Q: What does PET-OMat-S (machine-learned potential) give for In3Al2PSb4 (R3m)?
A: The min. optical phonon freq. at Γ (imag. as negative) is 25.81 1/cm.

Q: What does r2SCAN give for ZrMo2O8 (C2/c, no. 15) (ε_[100] = +2%, uniaxial)?
A: The min. optical phonon freq. at Γ (imag. as negative) is 64.08 1/cm, the average ε∞ is 4.596 and the static refractive index n(0) averaged over directions is 2.144.

Task: estimate the PBEsol result for WHfNbO6 (P1, no. 1).
Answer: min. optical phonon freq. at Γ (imag. as negative) 41.79 1/cm

Q: What does MACE-MPA-0 (machine-learned potential) give for LaAlGe (P-6m2)?
A: The min. optical phonon freq. at Γ (imag. as negative) is -43.71 1/cm.

Q: What does r2SCAN+rVV10 give for WMo2STe3Se2 (Cm, no. 8) (ε_biax = -1.5% in the (001) plane)?
A: The min. optical phonon freq. at Γ (imag. as negative) is 84.59 1/cm.

Q: What does r2SCAN give for Cd3HgS2Se2 (P3m1, no. 156)?
A: The min. optical phonon freq. at Γ (imag. as negative) is 21.29 1/cm, the κl,avg (300 K) is 1.651 W/mK, the κL (⊥ c, 300 K) is 1.978 W/mK, the c-axis lattice thermal conductivity at 300 K is 0.998 W/mK and the κl,avg (300 K, no isotope scattering) is 1.682 W/mK.

Q: What does MACE-MPA-0 (machine-learned potential) give for Ga2BiSbO8 (Immm, no. 71)?
A: The min. optical phonon freq. at Γ (imag. as negative) is 78.47 1/cm.

Task: estimate the r2SCAN result for KBaSb (F-43m, no. 216).
Answer: min. optical phonon freq. at Γ (imag. as negative) 93.05 1/cm, κl,avg (300 K) 2.934 W/mK and κl,avg (300 K, no isotope scattering) 2.946 W/mK